Calculated properties

Task: estimate the DFT (PBE) result for GeSiN2O (space group P21).
Answer: V/N 13.2 Å³ per atom